{"compound": "NbWTe3S", "system": "two-dimensional (2D) nanosheet", "method": "PW91", "remark": "doubtful: it includes the strain energy of another functional's geometry", "alloy formation energy referenced to the corresponding NbWS4 and NbWTe4 sheets [meV/atom]": 30.17}
{"compound": "chalcopyrite CdGeP2", "space_group": "I-42d", "system": "Au substituting for Cd, 1 in 8", "method": "DFT (r2SCAN)", "substitutional energy [eV]": 0.97}
{"compound": "Pb2SSe", "space_group": "P4/nmm", "system": "neutral S-on-Se antisite, 32-atom cell, from the pure elements", "method": "DFT (PBE)", "formation energy E_f [eV]": 0.03}
{"compound": "ZrTiSi2 (010)", "space_group": "Pmn21", "system": "6.8 Å film", "method": "DFT (r2SCAN)", "E_surf [J/m^2]": 2.50}
{"compound": "Li4PbSe2I2", "space_group": "P4/mmm", "system": "neutral Pb-on-Se antisite (Pb(Se)), 36-atom cell", "method": "DFT (PBEsol)", "net spin magnetisation per cell [Bohr magnetons]": 2, "maximum atom-resolved spin moment [Bohr magnetons]": 0.326}
{"compound": "NbW2MoSi8 (010)", "space_group": "Cmmm", "system": "7.9 Å film", "method": "PET-OMat-S (machine-learned potential)", "E_surf [J/m^2]": 2.13}
{"compound": "HfZr2N3", "space_group": "P-3m1", "method": "DFT (PBEsol)", "V/N [Å³/atom]": 11.6}
{"compound": "Ta2C", "space_group": "R-3m", "system": "(10-11) surface, 13.2 Å film", "method": "DFT (PBEsol)", "remark": "doubtful: the cells may differ in a second way, such as a distortion that only some of them made, so their differences needn't come from the stated change", "⟨dNN⟩ [Å]": 2.130, "film thickness t from the outermost nuclear positions [Å]": 10.64, "separation of the closest pair of atoms [Å]": 2.111}
{"compound": "Hf2Zr2AuCu (100)", "space_group": "C2/m", "system": "22.5 Å film", "method": "DFT (PBEsol)", "E_vac − EF [eV]": 3.96}
{"compound": "O1-CoO2", "space_group": "P-3m1", "system": "two-dimensional (2D) nanosheet, 4 layers", "method": "DFT-LDA", "average DOS within approximately ±0.2 eV of the Fermi level [states/eV per atom]": 0.856, "degree of spin polarisation around EF [%]": -49.20, "maximum atom-resolved spin moment [Bohr magnetons]": 0.624}
{"compound": "Ge2As2Te5", "space_group": "P-3m1", "system": "Ga substituting for Ge, 1 in 8", "method": "rev-vdW-DF2", "lattice parameter along the a axis [Å]": 4.133, "unit cell dimension c [Å]": 16.65, "doped-site bond distance d_avg, averaged over the 6 nearest neighbours [Å]": 2.970, "relative change in mean atomic volume [%]": -0.927}
{"compound": "RhAsI", "space_group": "P3m1", "method": "PBE+D3(BJ)", "remark": "doubtful", "unit cell dimension c [Å]": 5.327}